DFT results

Compound; System; Functional; Remark; E(+1/-1) − E_V, with E_V of amorphous InGaZnO4 [eV]
interstitial-type H defect near the boundary of non-crystalline SiO2 on non-crystalline InGaZnO4; 1.9 Å into the amorphous InGaZnO4 from interface 2, bonded to 1 O at charge +1, bonded to 1 Zn at charge -1; r²SCAN; "one site in one model; one charge is only metastable; the glass itself may hold the carrier; the same calculation in HSE06 missed its lab check"; 2.39